Simulation summary

compound	space group	system	method	remark	result
ordered MgGa1.5Al0.5O4	C2/m, no. 12	point defect V_Ga^0 (6-fold site), 28-atom supercell, elemental reference states	revTPSS	doubtful: it includes the strain energy of another functional's geometry	defect formation energy 8.93 eV
Ir2HfMg	P4/mmm, no. 123	point defect Zn_Mg, site fraction 1/8	HSE06	doubtful: it includes the strain energy of another functional's geometry	energy of substitution 0.42 eV
L12 Pd3Fe	-	point defect Ir_Fe, site fraction 1/8	r2SCAN	doubtful	total magnetization of the cell 33.35 μ_B
La4Ca3(101) slab	I4/mmm, no. 139	11.1 Å thick layer	r2SCAN	-	specific surface energy 0.70 J m-2
O1-NiO2	P-3m1	Cu substituting for Ni, 1 in 9	r²SCAN+rVV10	-	total magnetization of the cell 1 μ_B; maximum local spin moment 0.543 μ_B
Zn3BeTe4	P-43m, no. 215	point defect Cd_Zn, site fraction 1/12	LDA	-	computed max. energy gap near EF 1.482 eV; computed gap between the highest occupied and lowest unoccupied levels 1.482 eV
PdNiSn2	P-3m1	-	LDA	-	DOS near EF (about ±0.2 eV) 0.512 states/eV per atom; ⟨vF⟩ 7.227 10⁵ m/s
Li2SeO4	P4_122, no. 91	-	MACE-MPA-0+D3(BJ) (machine-learned potential)	-	bulk modulus 87 GPa
Ni4Pt2Co(11-20) slab	R3m, no. 160	3.9 Å thick layer	r2SCAN	-	total magnetic moment per atom 0.95 Bohr magnetons per atom
NaHS	R3m	Sb substituting for S, 1 in 12	PBEsol	-	energy of substitution 3.20 eV
Al8Sc3La	P3m1, no. 156	point defect Hf_Sc (next to 12 Al, 1 La and 3 Sc), site fraction 1/9	PBEsol	-	DOS near EF (about ±0.4 eV) 0.571 states/eV per atom
B4PN3	Imm2, no. 44	-	r²SCAN+rVV10	-	avg. distance from P to its 3 NNs 1.775 Å
CaLaYAg	P4mm	-	r2SCAN	-	ΔEf -0.12 eV per atom
stannite Cu2HgSnSe4	I-42m	Cr substituting for Cu, 1 in 8	r2SCAN	doubtful: the moment doesn't fit the electron count, so bands are partly filled on this k-mesh	total magnetization of the cell 4.63 μ_B; maximum local spin moment 3.848 μ_B
CrCsSe2(11-20) slab	R-3m, no. 166	5.8 Å thick layer	HISS	doubtful: it includes the strain energy of another functional's geometry	specific surface energy 0.43 J m-2
TlSe-type In0.5Ga0.5Se	-	point defect He_i^0, 32-atom supercell, elemental reference states	r2SCAN	-	defect formation energy 0.86 eV